amorphous In-Ga-Zn oxide (In:Ga:Zn = 1:4:1), Ga atom (bonded to 4 O; 3.89 Å from the defect) at an O vacancy (charge 0; the missing O was bonded to 3 Ga; nearest metals Ga at 1.2 Å, Ga at 1.7 Å, Ga at 3.0 Å, Zn at 3.1 Å and Ga at 3.5 Å); DFT (r2SCAN) (remark: not checked against measurements; a learned potential made the glass; with the core hole its sign may differ); initial-state ΔBE(Ga 1s) vs. the Ga mean in the defect-free film: -0.11 eV; initial-state ΔBE(Ga 1s) vs. the same atom without the defect: -0.08 eV
amorphous InGaZnO4 (cooled at 270 K/ps), Ga atom (neighbours O at 1.83, 1.85, 1.86 and 1.89 Å; nearest metal In at 3.00 Å; 3.92 Å from the defect) at an O vacancy holding one H (charge 0; as H on metal; the missing O was bonded to 2 In, 1 Ga and 1 Zn; nearest metals Ga at 1.8 Å, Zn at 2.0 Å, In at 2.3 Å, In at 3.6 Å and In at 3.7 Å); LAK on r²SCAN geometries (remark: a learned potential made the glass; this form is never the stable one in HSE06); site-projected s spin magnetisation (PAW sphere): 0.003 electrons; p contribution to the atom's net spin in its projector augmented-wave (PAW) sphere: 0.002 electrons; local d spin magnetization in the PAW sphere: 0.002 electrons
gaseous AlMe(NHtBu), name: (tert-butylamido)(methyl)aluminium; binary-encounter-Bethe (BEB) theory on G0W0 levels//ωB97X-D3(BJ) (remark: not checked against measurements); electron-impact TICS at 50 eV: 20.5 Å²; electron-impact TICS at 70 eV: 21.3 Å²; electron-impact TICS at 100 eV: 20.3 Å²; electron-impact TICS at 200 eV: 15.7 Å²; electron-impact TICS at 500 eV: 9.06 Å²; electron-impact TICS at 1000 eV: 5.44 Å²
reaction SiH3N(CH3)2* → N(CH3)2* + SiH3* on Si-terminated tetragonal WSi2(112) precovered with 6.4 Br per nm², 1.24 nm² cell; rev-vdW-DF2 (remark: this method missed its lab check on clean surfaces' barriers; the layer has a lower arrangement that the search missed; the surface itself rearranges); energy of the activated complex relative to the reactant in the gas phase: 1.35 eV